DFT results

Within PET-MAD-S 1.6+D3(BJ) (machine-learned potential), AlGa3P2As2 (Fmm2) is found to have an E_mix (ref. Al2PAs and Ga2PAs, both P-4m2) of 1.209 meV/atom.